* the reaction Co(CO)3(NO)* → Co(CO)3* + NO* on Si-terminated CoSi2(111) precovered with 2.7 O per nm², 1.12 nm² cell: rev-vdW-DF2 (remark: the surface itself rearranges; DFT didn't follow the whole path) Co-N bond length in the transition state (breaking bond) 1.70 Å, ν‡ (magnitude of the imaginary frequency, fixed slab) 180 cm-1, Bader charge on the adsorbate in the transition state (net) -0.38 e, zero-point energy contribution to the forward activation barrier -0.05 eV
* the reaction Co(iPr-dad)* → Co* + iPr-dad* on Co/Si-terminated CoSi(100), iPr-dad: 1,4-diisopropyl-1,4-diazabutadiene: rev-vdW-DF2 (remark: the barrier may be too low, as DFT didn't follow the whole path; a much lower path may exist) Co-N bond length in the transition state (breaking bond) 3.20 Å, ν‡ (magnitude of the imaginary frequency, fixed slab) 53 cm-1, Bader charge on the adsorbate in the transition state (net) -0.94 e, zero-point energy contribution to the forward activation barrier -0.05 eV